DFT results

Compound & Case & Theory & Remark & Total spin-up minus spin-down population of the La atoms [electrons] & Total spin-up minus spin-down population of the O atoms [electrons] \\
\hline
hexagonal La$_2$O$_3$ & (O$_\text{i}$–O$_\text{i}$) defect complex, charge state -1, total spin 1/2, approximate point group C1 & HSE06 & this charge is never the stable one & -0.01 & 1.01 \\